First-principles data

Calculations on Li4Cr2Si3O10 (C2/c, monoclinic) with r2SCAN+U yield an atomic volume of 11 A^3/atom.
With r2SCAN+U, we obtain for TlPuF4 (P4/mmm, tetragonal) an atomic volume of 18 A^3/atom.
With r²SCAN, we obtain for Rb4NaPu3O8 (R-3m, rhombohedral) an atomic volume of 18 A^3/atom.
With r²SCAN, we obtain for Sc5Rh6In (Cmmm, orthorhombic) an atomic volume of 16 A^3/atom.
With r2SCAN+rVV10, we obtain for C18H10F2N2O (P-1, triclinic) an atomic volume of 10 A^3/atom.
With r²SCAN, we obtain for ScGaO3 (Pnma, orthorhombic) an atomic volume of 10 A^3/atom.
With r²SCAN, we obtain for Hf2TiPd4As4 (Pm, monoclinic) an atomic volume of 18 A^3/atom.
With r2SCAN+rVV10, we obtain for C20H16MnN6O10 (P-1, triclinic) an atomic volume of 9 A^3/atom.
Calculations on La2PdAu3In4 (P-4m2) with r²SCAN yield an atomic volume of 24 A^3/atom.
Calculations on SrMgRh (Pnma, orthorhombic) with r²SCAN yield an atomic volume of 23 A^3/atom.
Calculations on BaRhSi3 (I4mm, tetragonal) with r²SCAN yield an atomic volume of 19 A^3/atom.
With r²SCAN, we obtain for Ag5Al (Pmmn) an atomic volume of 17 A^3/atom.
With r²SCAN, we obtain for Sc2RhIrAl4 (Amm2, orthorhombic) an atomic volume of 17 A^3/atom.
With r²SCAN, we obtain for Mg2MoIr5B2 (P4/mbm, tetragonal) an atomic volume of 13 A^3/atom.
Calculations on CeBr3Cl (C2/m, monoclinic) with r2SCAN+rVV10 yield an atomic volume of 33 A^3/atom.
Calculations on TiTaGaC (P-6m2, hexagonal) with r²SCAN yield an atomic volume of 14 A^3/atom.